compound, system, method, remark, total energy relative to the ferroelectric orthorhombic phase (Pca21) [meV per formula unit]
"vacancy-compensated Nd-doped ZrO2 (monoclinic, P21/c) with 12.5% Nd on cation sites and 3.12% vacancies on O sites", "stress-free, Zr28Nd4O62 SQS supercell, one configuration", DFT-r2SCAN, not checked against measurements; the polar phase is strongly distorted, -12.3
"ZrO2 in the tetragonal P42/nmc structure with Ga replacing 12.5% of the cations, charge-balanced by vacancies on 3.12% of the O sites", "stress-free, Zr28Ga4O62 SQS supercell, one configuration", DFT-PBEsol, "the same calculation in r2SCAN+rVV10 missed its lab check; the polar phase is strongly distorted; the tetragonal cell is distorted, and is tetragonal only on average", -35.2
antipolar orthorhombic (Pbca) ZrO2 with Lu on 6.25% of the cation sites and compensating vacancies on 1.56% of the O sites, "stress-free, one quasi-random Zr30Lu2O63 cell", DFT (LDA), not checked against measurements, -9.2
antipolar orthorhombic (Pbca) HfO2 with Si on 6.25% of cation sites and uncompensated O vacancies on 1.56% of O sites, "stress-free, Hf30Si2O63 SQS supercell, one configuration", DFT (LDA), not checked against measurements, 2.0
"Pbca ZrO2 doped with 6.25% Al on the cation sublattice, with 1.56% charge-compensating plus 3.12% uncompensated vacancies on the O sublattice", "stress-free, Zr30Al2O61 SQS supercell, one configuration", DFT-PBEsol, not checked against measurements, 16.5
Sr-doped antipolar orthorhombic Pbca Hf0.5Zr0.5O2 with 6.25% Sr on the cation sites and 3.12% charge-compensating O vacancies on the O sites, "stress-free, Hf15Zr15Sr2O62 SQS supercell, one configuration", r²SCAN+rVV10, not checked against measurements, -22.9
Zr-doped monoclinic HfO2 (P21/c) with 50% of cation sites substituted, "stress-free, Hf16Zr16O64 SQS supercell, one configuration", r²SCAN+rVV10, not checked against measurements, -38.9
P21/c-phase ZrO2 with 6.25% of the cation sites taken by Al and 3.12% of the anion sites taken by F, "stress-free, Zr30Al2O62F2 SQS supercell, one configuration", DFT (LDA), not checked against measurements, -37.4
"vacancy-compensated Mg-doped Hf0.5Zr0.5O2 (monoclinic, P21/c) with 6.25% Mg on cation sites and 3.12% vacancies on O sites", "stress-free, Hf15Zr15Mg2O62 SQS supercell, one configuration", HSE06 on r²SCAN+rVV10 geometries, not checked against measurements, -66.2
P21/c HfO2 with 6.25% of the cations replaced by Al and 6.25% by Ta, "stress-free, Hf28Al2Ta2O64 SQS supercell, one configuration", r²SCAN+rVV10, not checked against measurements, -46.5
monoclinic (P21/c) Hf0.5Zr0.5O2 with Zn on 9.38% of the cation sites and compensating vacancies on 4.69% of the O sites, "stress-free, one quasi-random Zr15Hf14Zn3O61 cell", DFT-PBEsol, not checked against measurements, -46.5
antipolar orthorhombic (Pbca) HfO2 with B on 6.25% of the cation sites and compensating vacancies on 1.56% of the O sites, "stress-free, one quasi-random Hf30B2O63 cell", DFT-r2SCAN, not checked against measurements, 0.1